When orthorhombic CuSe is calculated with r²SCAN+rVV10, for the best-conducting or the mean polarisation, the first plasmon energy Ep (best-conducting or mean polarisation) is 1.79 eV. We ran r²SCAN+D4 on ordered NBr0.5Cl0.5 (No. 51) and found that its magnetization M is 0.0 μB/atom. When HfPb2 (No. 180) is calculated with linear response in PBEsol, the electron-phonon mass enhancement parameter λ is 0.47. We ran DFT-r2SCAN on RbRhO2 (No. 166) and found that its ΔHf is -1.2 eV atom⁻¹.